Calculated properties

Formula & Space group & Functional & Formation energy from the elements [eV/atom] \\
\hline
ZrSc₃P₄ & Cmmm & r2SCAN & -1.68 \\